{"compound": "product complex of the gas-phase ligand exchange AlH(CH3)2 + Al(N(CH3)2)3 → AlH(N(CH3)2)(CH3) + Al(N(CH3)2)2(CH3)", "system": "singlet spin state", "method": "ωB97M-V//ωB97X-D3(BJ)", "remark": "not checked against measurements", "H(298 K) − ΣH(free reactants, 298 K) [kJ mol⁻¹]": -246.6}
{"compound": "reactant complex of the gas-phase protolysis Ir(Me-amd)(CO)2 + HCl → IrCl(CO)2 + HMe-amd", "system": "singlet; HMe-amd: N,N'-dimethylacetamidine, Me-amd: N,N'-dimethylacetamidinate", "method": "ωB97M-V//ωB97X-D3(BJ)", "remark": "not checked against measurements", "H(298 K) − ΣH(free reactants, 298 K) [kJ mol⁻¹]": -30.1}
{"compound": "the reactant complex of the gas-phase ligand exchange TiCpCl3 + Zn(C2H5)2 → Ti(C2H5)CpCl2 + Zn(C2H5)Cl", "system": "singlet", "method": "r²SCAN-D4//ωB97X-D3(BJ)", "remark": "not checked against measurements", "H(298 K) − ΣH(free reactants, 298 K) [kJ mol⁻¹]": -27.0}
{"compound": "pre-reaction complex of the gas-phase protolysis Si(CH3)4 + HI → SiI(CH3)3 + CH4", "system": "singlet spin state", "method": "PW6B95-D3(BJ)//ωB97X-D3(BJ)", "remark": "not checked against measurements", "H(298 K) − ΣH(free reactants, 298 K) [kJ mol⁻¹]": -3.1}
{"compound": "reactant complex of the gas-phase protolysis Pt(MeCp)(CH3)2F + HF → Pt(MeCp)(CH3)F2 + CH4", "system": "singlet spin state", "method": "ωB97M-V//ωB97X-D3(BJ)", "remark": "not checked against measurements", "H(298 K) − ΣH(free reactants, 298 K) [kJ mol⁻¹]": -67.9}
{"compound": "reactant complex of the gas-phase oxidative addition Ru(cod)(CO)2 + SiH2Cl2 → Ru(SiH2Cl)(cod)Cl(CO)2", "system": "singlet; cod: 1,5-cyclooctadiene", "method": "PBE0-D3(BJ)//ωB97X-D3(BJ)", "remark": "not checked against measurements", "H(298 K) − ΣH(free reactants, 298 K) [kJ mol⁻¹]": -31.4}
{"compound": "pre-reaction complex of the gas-phase protolysis RhCl3 + CH3SH → Rh(CH3S)Cl2 + HCl", "system": "singlet spin state", "method": "r²SCAN-D4//ωB97X-D3(BJ)", "remark": "not checked against measurements; a ground state's spin is unsure", "H(298 K) − ΣH(free reactants, 298 K) [kJ mol⁻¹]": -153.7}
{"compound": "the reactant complex of the gas-phase ligand exchange Ta(CH3)2I3 + Al(CH3)3 → Ta(CH3)3I2 + Al(CH3)2I", "system": "singlet", "method": "PW6B95-D3(BJ)//ωB97X-D3(BJ)", "remark": "not checked against measurements", "H(298 K) − ΣH(free reactants, 298 K) [kJ mol⁻¹]": -33.6}
{"compound": "reactant complex of the gas-phase abstraction ScCp2Cl + GeH3 → ScCp2 + GeH3Cl", "system": "calculated as a doublet", "method": "PW6B95-D3(BJ)//ωB97X-D3(BJ)", "remark": "not checked against measurements", "H(298 K) − ΣH(free reactants, 298 K) [kJ mol⁻¹]": -43.4}
{"compound": "product complex of the gas-phase ligand exchange Co(Me-amd)2 + AlCl3 → Co(Me-amd)Cl + Al(Me-amd)Cl2", "system": "quartet; Me-amd: N,N'-dimethylacetamidinate", "method": "ωB97M-V//ωB97X-D3(BJ)", "remark": "not checked against measurements", "H(298 K) − ΣH(free reactants, 298 K) [kJ mol⁻¹]": -279.0}
{"compound": "pre-reaction complex of the gas-phase protolysis TaBr5 + CH3SH → Ta(CH3S)Br4 + HBr", "system": "singlet spin state", "method": "ωB97M-V//ωB97X-D3(BJ)", "remark": "not checked against measurements", "H(298 K) − ΣH(free reactants, 298 K) [kJ mol⁻¹]": -73.6}
{"compound": "intermediate of the gas-phase ligand exchange Rh(EtCp)(CO)2 + AlCl3 → RhCl(CO)2 + Al(EtCp)Cl2", "system": "on the singlet surface, new bonds made with the old ones still present", "method": "r²SCAN-D4//ωB97X-D3(BJ)", "remark": "not checked against measurements", "H(298 K) − ΣH(free reactants, 298 K) [kJ mol⁻¹]": -28.1}
{"compound": "product complex of the gas-phase protolysis Ti(N(CH3)2)2Cl2 + HI → Ti(N(CH3)2)Cl2I + HN(CH3)2", "system": "singlet spin state", "method": "PBE0-D3(BJ)//ωB97X-D3(BJ)", "remark": "not checked against measurements", "H(298 K) − ΣH(free reactants, 298 K) [kJ mol⁻¹]": -114.8}
{"compound": "product complex of the gas-phase silylation Co(Me-amd)2 + Si2H6 → Co(Me-amd)(SiH3) + SiH3N(C(CH3)(NCH3))(CH3)", "system": "quartet; Me-amd: N,N'-dimethylacetamidinate", "method": "r²SCAN-D4//ωB97X-D3(BJ)", "remark": "not checked against measurements", "H(298 K) − ΣH(free reactants, 298 K) [kJ mol⁻¹]": -34.4}
{"compound": "product complex (PC) for TiHCl3 + H2 → TiH2Cl2 + HCl (protolysis, gas phase)", "system": "singlet spin state", "method": "PW6B95-D3(BJ)//ωB97X-D3(BJ)", "remark": "not checked against measurements", "H(298 K) − ΣH(free reactants, 298 K) [kJ mol⁻¹]": 161.7}
{"compound": "product complex of the gas-phase ligand exchange MoH2Cp2 + SiCl4 → MoHCp2Cl + SiHCl3", "system": "singlet spin state", "method": "ωB97M-V//ωB97X-D3(BJ)", "remark": "not checked against measurements", "H(298 K) − ΣH(free reactants, 298 K) [kJ mol⁻¹]": 4.3}
{"compound": "initial complex of CoCl2 with SiH2Cl2 on the gas-phase ligand-exchange pathway to CoHCl + SiHCl3", "system": "multiplicity = 4", "method": "ωB97M-V//ωB97X-D3(BJ)", "remark": "not checked against measurements", "H(298 K) − ΣH(free reactants, 298 K) [kJ mol⁻¹]": -37.2}
{"compound": "the reactant complex of the gas-phase protolysis AlF3 + CH3SH → Al(CH3S)F2 + HF", "system": "singlet", "method": "r²SCAN-D4//ωB97X-D3(BJ)", "remark": "not checked against measurements", "H(298 K) − ΣH(free reactants, 298 K) [kJ mol⁻¹]": -111.4}
{"compound": "reactant complex of the oxygen-transfer reaction RuCl2(CO)2 + N2O → RuOCl2(CO)2 + N2 in the gas phase", "system": "singlet spin state", "method": "ωB97M-V//ωB97X-D3(BJ)", "remark": "not checked against measurements", "H(298 K) − ΣH(free reactants, 298 K) [kJ mol⁻¹]": -53.9}
{"compound": "reactant complex of the gas-phase protolysis Rh(acac)(cod) + (CH3)2NNH2 → Rh(CH3N(CH3)NH)(cod) + Hacac", "system": "singlet; Hacac: acetylacetone (enol), acac: acetylacetonate, cod: 1,5-cyclooctadiene", "method": "ωB97M-V//ωB97X-D3(BJ)", "remark": "not checked against measurements", "H(298 K) − ΣH(free reactants, 298 K) [kJ mol⁻¹]": -26.1}
{"compound": "the reactant complex of the gas-phase protolysis ScBr3 + CH3SH → Sc(CH3S)Br2 + HBr", "system": "singlet", "method": "PW6B95-D3(BJ)//ωB97X-D3(BJ)", "remark": "not checked against measurements", "H(298 K) − ΣH(free reactants, 298 K) [kJ mol⁻¹]": -112.2}
{"compound": "the product complex of the gas-phase silylation Ti(N(CH3)2)2Cl2 + Si2H6 → Ti(N(CH3)2)(SiH3)Cl2 + SiH3N(CH3)2", "system": "singlet", "method": "PBE0-D3(BJ)//ωB97X-D3(BJ)", "remark": "not checked against measurements", "H(298 K) − ΣH(free reactants, 298 K) [kJ mol⁻¹]": 22.5}
{"compound": "pre-reaction complex of the gas-phase protolysis InCl3 + CH3CH2OH → In(CH3CH2O)Cl2 + HCl", "system": "singlet spin state", "method": "PBE0-D3(BJ)//ωB97X-D3(BJ)", "remark": "not checked against measurements", "H(298 K) − ΣH(free reactants, 298 K) [kJ mol⁻¹]": -93.3}
{"compound": "reactant complex of the gas-phase ligand exchange NbH3Cp2 + AlCl3 → NbH3CpCl + AlCpCl2", "system": "singlet spin state", "method": "PBE0-D3(BJ)//ωB97X-D3(BJ)", "remark": "not checked against measurements", "H(298 K) − ΣH(free reactants, 298 K) [kJ mol⁻¹]": -136.3}
{"compound": "reactant complex of the gas-phase ligand exchange Ni(Me-amd)2 + BH3 → NiH(Me-amd) + BH2N(C(CH3)(NCH3))(CH3)", "system": "singlet; Me-amd: N,N'-dimethylacetamidinate", "method": "ωB97M-V//ωB97X-D3(BJ)", "remark": "not checked against measurements; spin-contaminated", "H(298 K) − ΣH(free reactants, 298 K) [kJ mol⁻¹]": -139.1}
{"compound": "an intermediate of the gas-phase ligand exchange CoCl2 + SiH2Cl2 → CoHCl + SiHCl3", "system": "quartet, with both the old and the new bonds, off the path", "method": "r²SCAN-D4//ωB97X-D3(BJ)", "remark": "not checked against measurements", "H(298 K) − ΣH(free reactants, 298 K) [kJ mol⁻¹]": 23.3}
{"compound": "product complex of the gas-phase protolysis Ir(EtCp)(CO)2 + N2H4 → Ir(NH2NH)(CO)2 + EtCpH", "system": "singlet; EtCpH: 1-ethylcyclopentadiene", "method": "ωB97M-V//ωB97X-D3(BJ)", "remark": "not checked against measurements", "H(298 K) − ΣH(free reactants, 298 K) [kJ mol⁻¹]": 60.9}
{"compound": "pre-reaction complex of the gas-phase protolysis ScCl3 + CH3SH → Sc(CH3S)Cl2 + HCl", "system": "singlet spin state", "method": "ωB97M-V//ωB97X-D3(BJ)", "remark": "not checked against measurements", "H(298 K) − ΣH(free reactants, 298 K) [kJ mol⁻¹]": -109.2}
{"compound": "intermediate of the gas-phase oxidative addition MoHCp(CO)2 + CH4 → MoH2(CH3)Cp(CO)2", "system": "singlet state, off-pathway, with both old and new bonds present", "method": "r²SCAN-D4//ωB97X-D3(BJ)", "remark": "not checked against measurements", "H(298 K) − ΣH(free reactants, 298 K) [kJ mol⁻¹]": -43.6}
{"compound": "reactant complex of the gas-phase protolysis MoCp2Cl2 + HI → MoCpCl2I + CpH", "system": "singlet spin state", "method": "PW6B95-D3(BJ)//ωB97X-D3(BJ)", "remark": "not checked against measurements", "H(298 K) − ΣH(free reactants, 298 K) [kJ mol⁻¹]": -35.8}
{"compound": "the reactant complex of the gas-phase protolysis Si(OCH3)4 + HCOOH → Si(OCH3)3(OCHO) + CH3OH", "system": "singlet", "method": "PBE0-D3(BJ)//ωB97X-D3(BJ)", "remark": "not checked against measurements", "H(298 K) − ΣH(free reactants, 298 K) [kJ mol⁻¹]": -37.2}
{"compound": "the product complex of the gas-phase ligand exchange WO2Cl2 + Al(C2H5)3 → WO2(C2H5)Cl + Al(C2H5)2Cl", "system": "singlet", "method": "PBE0-D3(BJ)//ωB97X-D3(BJ)", "remark": "not checked against measurements", "H(298 K) − ΣH(free reactants, 298 K) [kJ mol⁻¹]": -189.7}